Simulation summary

formula	case	method	remark	result
Y-substituted polar orthorhombic ZrO2 with Y on 6.25% of cation sites and 1.56% of the O sites vacant to compensate it	clamped to the polar phase's (001) plane at +1% biaxial strain, in its own lowest orientation, one quasi-random Zr30Y2O63 cell	HSE06 on r2SCAN+rVV10 geometries	not checked against measurements	highest occupied level relative to that of the polar Pca2_1 film, aligned at the anions -0.01 eV; conduction band edge relative to that of the polar Pca21 film, with levels aligned at the anions 0.02 eV
2H-MoS2 (space group P63/mmc) with Ta replacing 4.17% of the Mo atoms (7.7×10²⁰ cm⁻³)	bulk layered crystal, periodic array of neutral dopants, at the undoped r2SCAN+rVV10 lattice, no spin-orbit coupling	r2SCAN on r2SCAN+rVV10 geometries	not checked against measurements	VBM energy of the doped crystal relative to the pristine VBM, after alignment at the host cores 0.072 eV; band-unfolding weight of the VBM state 96 %; fraction of the valence band edge state on tantalum 2.3 %; ΔE_CBM (doped minus undoped, host cores aligned) 0.034 eV; spectral weight P_Km(k) of the conduction band edge state 96 %; fraction of the conduction band edge state on tantalum 0.3 %
aqueous cleavage of the B-O bond of [B(OH)2(OOH)-OH]⁻ by H2O2 (keeping its O-O bond)	3 further explicit waters, etchant at 1 mol/L, dissociative path	DLPNO-CCSD(T)/CBS//B3LYP-D4 plus ωB97M-V/SMD solvation	this method missed its lab check	relative Gibbs energy of the pre-reactive complex (25 °C, separated reactants as zero) 14.3 kJ/mol; Gibbs energy of the first transition state relative to the separated reactants (B-O breaks and H transfer, 25 °C) 70.7 kJ/mol; Gibbs energy of the reaction intermediate referenced to the infinitely separated reactants (after bond scission, with no group in its place, 25 °C) 37.0 kJ/mol; ΔG of TS2 vs. separated reactants (B–O formation, 25 °C) 63.3 kJ/mol; relative Gibbs energy of the post-reaction complex (25 °C, separated reactants as zero) 4.5 kJ/mol
O-vacancy defect in an a-Ga-Zn-O film composition of Ga:Zn = 2:1 (atomic)	mean over 17 sites with 2 Ga + 1 Zn around the O site, Fermi level at the conduction band minimum, against ½O2	HSE06	a learned potential made the glass; not checked against measurements	defect formation energy E^f[X^q] for q = +2 4.71 eV; defect formation energy E^f[X^q] for q = 0 3.73 eV
short-circuited Ag/PbZr0.5Ti0.5O3/Ag heterostructure (tetragonal P4mm film, all layers (001)-oriented)	17 cation planes thick, ending in (Zr,Ti)O2, ordered alloy, fcc Ag strained to fit the film, abrupt single-domain model, at the interface that the polarization points away from	r2SCAN+rVV10	not checked against measurements	number of contacts from film O to electrode Ag, normalized by interface area 12.6 per nm²; d_min(O_film–Ag_electrode) 2.23 angstrom; average O(film)–Ag(electrode) contact distance 2.23 angstrom; number of contacts from film Zr to electrode Ag, normalized by interface area 12.6 per nm²; d_min(Zr_film–Ag_electrode) 3.23 angstrom; average Zr(film)–Ag(electrode) contact distance 3.23 angstrom
gaseous OsO2Cl⁻	singlet, anion of: chlorodioxoosmium	ωB97X-D3(BJ)	-	q_Hirshfeld(Os) 0.15 e; Hirshfeld charge per O atom -0.40 e; q_Hirshfeld(Cl) -0.34 e
one Ga interstitial in carbon-doped oxide (SiCOH) with a methyl-to-Si ratio of 1/3	charge 0, mean over cells' lowest sites	r2SCAN+rVV10 on r2SCAN geometries	not checked against measurements; the glass is a bond-switching model	solution energy referenced to bulk Ga 2.50 eV; solution energy relative to a free Ga atom -0.54 eV
atomic O adsorbed on 4H-SiC(0001), with one H on each top Si atom	coverage 1.02 per nm², reacted: OH (with H from the surface, on Si)	rev-vdW-DF2//r2SCAN+rVV10	not checked against measurements; other products may be lower	E_ads for reactive adsorption from the gas phase (negative if exothermic) -6.39 eV